Simulation summary

| Compound | System | Method | Remark | Change in enthalpy on reaction, ΔH, at 298 K [eV] |
|---|---|---|---|---|
| reaction Ir(EtCp)(chd)(g) + 4.633 N2H4(g) → Ir(s) + 139/15 HCN(g) + 17/3 H2(g) + 56/15 CH4(g) | chd: 1,3-cyclohexadiene | ωB97M(2) with measured sublimation enthalpies | the same calculation in ωB97M-V missed its lab check | 4.17 |